Calculated properties

crystal  system  theory  shortest O-Rh distance [Å]  Bader charge of the O solute [e]  Voronoi volume of the O solute [Å³]
O_i at the asymmetric Σ27 GB of fcc Rh, (1 -4 1)/(-11 -4 5), θ = 35.4°  MLFF-screened site, rank 2 out of 146 counting from the most stable, areal solute concentration 1.09 atoms/nm²  r2SCAN meta-GGA  1.96  -0.89  12.5